DFT results

* Co4Fe (R-3m): HSE net spin moment 2.1 μB per atom; vs experimental value: Fe0.2Co0.8 (alloy): saturation moment per atom = 1.95 μB
* ordered Sn0.5Ge0.5S2 (P222_1), 2:2 superlattice: MACE-MPA-0 (machine-learned potential) volume per atom 27 Å^3/atom
* Zr8Rh2CuAg (Pmmm), 1 + 1 superlattice: DFT-LDA density of electronic states g(E) within roughly 0.4 eV on either side of the Fermi level 0.689 states/eV per atom
* RuPSe (P2_1/c): mBJ effective mass of electrons 1.31 m_e
* Ca6SnGeO2 (P4/mmm), 1:1 superlattice: SOGGA theoretical energy band gap 0.0 eV
* intermetallic Co2Ir2Rh (P4/m), 1:1 superlattice: PET-OMat-S (machine-learned potential) ΔH_f 0.0 eV/atom
* wurtzite AlN (P63mc): r2SCAN+D4 effective mass of electrons 0.31 m_e
* Ga2Se2S (I4_1md): r²SCAN volume per atom 28 Å^3/atom